DFT results

| Formula | Case | Method | Remark | Result |
|---|---|---|---|---|
| Cu (111), bare | H2O adsorbed on a full inhibitor layer of (dimethylamino)dimethyl(octyl)silane (bound by SiMe2(nOct)(NMe2) → SiC12H28N* + ½ H2; 1.3 per nm²), surface cell area 1.48 nm² | RPBE//r²SCAN+rVV10 | r2SCAN+rVV10 missed its lab check on layers' densities and losses | molecular adsorption energy (negative if bound) 0.09 eV |
| (110) face of tungsten with a half monolayer of atomic oxygen adsorbed in threefold hollow positions (2×1 periodicity) | reaction C3H9Si* → CH3* + C2H6Si* at a full inhibitor layer of (dimethylamino)trimethylsilane (bound by SiMe3(NMe2) → SiC3H9* + C2H6N*; 1.2 per nm²), surface cell area 1.70 nm² | RPBE//r²SCAN+rVV10 | r2SCAN+rVV10 missed its lab check on layers' densities and losses | activation barrier 1.86 eV |
| bare NiSi(010), in the setting Pnma, whose b is the shortest axis | bis(ethylcyclopentadienyl)ruthenium adsorbed on a full inhibitor layer of butanethiol (bound by BuSH → C4H9S* + H*; 4.4 per nm²), less one molecule per cell,, 1.13 nm² cell | transition-state theory on optB88-vdW//r²SCAN+rVV10 | not checked against measurements; a better pose may have been missed; the reference layer relaxed to a lower form; the slab has a lower form; with estimated vibrations | log10 of the rate constant of molecular desorption in s⁻¹ (150 °C) 9.4; log10 of the rate constant of molecular desorption in s⁻¹ (250 °C) 11.1; log10 of the rate constant of molecular desorption in s⁻¹ (350 °C) 12.3 |
| bare Ru(0001) | inhibitor layer of octylphosphonic acid (bound by OctPO3H2 → PC8H18O3* + ½ H2), 1.57 nm² cell | RPBE//r²SCAN+rVV10 | r2SCAN+rVV10 missed its lab check on layers' densities and losses | reaction energy per added molecule (from 0 to 0.6 per nm²) 0.35 eV |
| amorphous HfO₂ film surface with an areal OH density of 6.7/nm² | reaction O-H* + Hf(OiPr)4 → O-Hf(OiPr)3* + iPrOH (Hf(OiPr)4 = tetraisopropoxohafnium) at a full inhibitor layer of bis(dimethylamino)dimethylsilane (bound by SiMe2(NMe2)2 + H* → SiC4H12N* + C2H7N; 1.7 per nm²), supercell area 1.19 nm², p_gas = 10 Pa | transition-state theory on rev-vdW-DF2//r²SCAN+rVV10 | not checked against measurements; a surface atom is drawn up, over an unknown barrier; crowded by its periodic images; from a constrained structure, not a true saddle; one patch of a glass that a learned potential made; the top may be a constrained point on the way into the layer; with estimated vibrations | Arrhenius activation energy of the reaction from the adsorbed state (250 °C) 1.30 eV; log10 of the rate constant of the reaction from the adsorbed state in s⁻¹ (250 °C) -1.2 |
| Mo (110), bare | reaction [C8H18O3P]* + Mo(CO)6 → [C8H18O3P]Mo(CO)5* + CO at a full inhibitor layer of octylphosphonic acid (bound by OctPO3H2 → PC8H18O3* + ½ H2; 5.9 per nm²), less one molecule per cell,, supercell area 1.54 nm², p_gas = 10 Pa | transition-state theory on r²SCAN+rVV10 | not checked against measurements; from a constrained structure, not a true saddle; the reference layer relaxed to a lower form; with estimated vibrations | log10 of the prefactor of the reaction from the adsorbed state in s⁻¹ (250 °C) 9.0; log10 of the rate constant of the reaction from the adsorbed state in s⁻¹ (250 °C) -45.1 |
| amorphous MoO3 with 4.1 OH per nm² (a model of molybdenum's native oxide) | inhibitor layer of bis(dimethylamino)dimethylsilane (bound by SiMe2(NMe2)2 + H* → SiC4H12N* + C2H7N), 1.46 nm² cell | rev-vdW-DF2//r²SCAN+rVV10 | r2SCAN+rVV10 missed its lab check on layers' densities and losses; one patch of a glass that a learned potential made; this layer may not form | reaction energy per added molecule (from 0 to 0.7 per nm²) -1.30 eV |
| Co (0001), bare | reaction MoCl5 → MoCl5* (between the inhibitors) at a full inhibitor layer of butylphosphonic acid (bound by BuPO3H2 → PC4H10O3* + ½ H2; 5.4 per nm²), less one molecule per cell,, supercell area 1.47 nm², p_gas = 10 Pa | transition-state theory on r²SCAN+rVV10 | not checked against measurements; each molecule is taken to wait as the bound ion; from a constrained structure, not a true saddle; the adsorbed precursor is ionized, so this holds only at about one per cell; the inhibitors move aside, over an unknown barrier; the product can fall back, so it assumes a further step that takes 1 s; the top may be a constrained point on the way into the layer; with estimated vibrations | log10 of the net rate per site in s⁻¹, ignoring competing reactions (250 °C) 1.4; log10 of the net rate per site in s⁻¹, ignoring competing reactions (400 °C) -0.3; log10 of the net rate per site in s⁻¹, ignoring competing reactions (550 °C) -2.8 |
| clean TiN (100) facet | bis(acetylacetonato)dicarbonylruthenium adsorbed on a full inhibitor layer of aniline (bound by aniline → C6H6N* + ½ H2; 4.5 per nm²), less one molecule per cell,, surface cell area 1.78 nm² | optB88-vdW//r²SCAN+rVV10 | not checked against measurements | molecular adsorption energy (negative if bound) -1.05 eV |
| amorphous SiO₂ film surface with an areal OH density of 4.1/nm² | reaction O-[C3H9Si]* + LaCp3 → O-La(C5H5)2* + [C3H9Si]C5H5 (LaCp3 = tris(cyclopentadienyl)lanthanum) at a full inhibitor layer of (dimethylamino)trimethylsilane (bound by SiMe3(NMe2) + H* → SiC3H9* + C2H7N; 2.8 per nm²), less one molecule per cell,, supercell area 1.45 nm², p_gas = 10 Pa | transition-state theory on r²SCAN+rVV10 | not checked against measurements; one patch of a glass that a learned potential made; the slab has a lower form; with estimated vibrations | log10 of the net rate per site in s⁻¹, ignoring competing reactions (150 °C) -27.9; log10 of the net rate per site in s⁻¹, ignoring competing reactions (250 °C) -23.0; log10 of the net rate per site in s⁻¹, ignoring competing reactions (350 °C) -19.7 |
| amorphous Al₂O₃ film surface with an areal OH density of 7.2/nm² | reaction SiMe2(NMe2)2 → SiMe2(NMe2)* + NMe2* (with one of the surface's OH pulled off it and onto the Si in the product's settled form, so that the unit has no bond to the surface; SiMe2(NMe2)2 = bis(dimethylamino)dimethylsilane), surface cell area 1.11 nm² | rev-vdW-DF2//r²SCAN+rVV10 | r2SCAN+rVV10 missed its lab check on barriers; one patch of a glass that a learned potential made; other bonds change too; the saddle covers only part of the step; the slab has a lower form | activation barrier (from the adsorbed state) 1.74 eV; transition-state energy (relative to the separated reactants) 0.48 eV |